First-principles data

Task: estimate the isotropic Eliashberg theory in r²SCAN result for InTi₂N MAX phase.
Answer: isotropic Eliashberg Tc 1.0 K
When it is measured, the superconducting temperature is 7.5 K.

Task: estimate the isotropic Eliashberg theory in r²SCAN result for Mg6Pd [Cmcm].
Answer: isotropic Eliashberg Tc 0.0 K

Q: What does Eliashberg theory (on r²SCAN's linear response, with PBEsol's spin-orbit correction) give for OsTaZr [P4/nmm] (spin-orbit: if heavy)?
A: The isotropic Eliashberg Tc is 0.0 K, the anisotropic Eliashberg Tc with the r2SCAN functional (incl. SOC correction, if any) is 0.0 K, the EPC constant λ is 0.24, the r2SCAN logarithmically averaged phonon energy ħω_log, with the spin-orbit coupling correction if any is 16.4 meV, the Sommerfeld constant from r2SCAN with any spin-orbit coupling correction included is 3.65 mJ/(mol K²) and the electron–phonon coupling constant times mean square phonon energy (r2SCAN, including any spin–orbit correction) is 87 meV².

Task: estimate the isotropic Eliashberg theory in r²SCAN result for Sr2Ag5Zn5 [Pmmm].
Answer: isotropic Eliashberg Tc 0.8 K

Q: What does isotropic Eliashberg theory in r²SCAN give for ordered TbSe₀.₅S₀.₅ [R3̄m]?
A: The isotropic Eliashberg Tc is 0.3 K.

Task: estimate the isotropic Eliashberg theory in r²SCAN result for In₃Mg₂Y [Cmmm].
Answer: isotropic Eliashberg Tc 0.0 K

Task: estimate the isotropic Eliashberg theory in PBEsol result for Sn₂Nb [Fddd].
Answer: isotropic Eliashberg Tc 2.2 K
In the lab, it shows a superconducting temperature of 2.6 K.

Task: estimate the isotropic Eliashberg theory in r²SCAN result for Ti₃ScN₄ [R3̄m] (spin-orbit: if heavy).
Answer: isotropic Eliashberg Tc 6.0 K